First-principles data

formula	symmetry	case	theory	W magnetic moment [μ_B]
Au	Fm-3m	W_Au	RPBE on r²SCAN geometries	0.99